DFT results

Calculations on MgZnHg₄Se₄Te₂ (Cm, No. 8) with DFT-r2SCAN yield a shortest distance from Zn to its first shell of neighbours of 2.437 Å and a longest distance from Zn to its first shell of neighbours of 2.637 Å. Calculations on MgZn₄Se₃Te₂ (Cm, No. 8) with DFT-r2SCAN yield a shortest distance from Zn to its first shell of neighbours of 2.448 Å and a longest distance from Zn to its first shell of neighbours of 2.650 Å. With DFT-r2SCAN, we obtain for Ba₂MgCdZn₂Se₆ (C2/m, No. 12) a shortest distance from Zn to its first shell of neighbours of 2.435 Å and a longest distance from Zn to its first shell of neighbours of 2.513 Å. Calculations on Cd2ZnO3 (Cc) with DFT-r2SCAN yield a shortest distance from Zn to its first shell of neighbours of 1.966 Å and a longest distance from Zn to its first shell of neighbours of 1.986 Å.